DFT results

compound & case & functional & remark & distance between the copper solute and its closest silicon neighbor [Å] & distance between the copper solute and its closest cobalt neighbor [Å] & Bader charge on the Cu solute atom [e] & volume of the Voronoi polyhedron around the Cu solute [Å³] \\
\hline
Cu substitution for Si at the Si-terminated CoSi$_{2}$(111) ∥ bcc Ta(110) CSL interface & preferred site, one solute per 1.22 nm², interface cell of 5:8 surface cells, relative rotation 24.7°, strain applied to Ta 0.5% and -1.5% & r2SCAN & an idealized interface, with no sites tried inside the Ta & 2.35 & 2.44 & -0.08 & 12.9 \\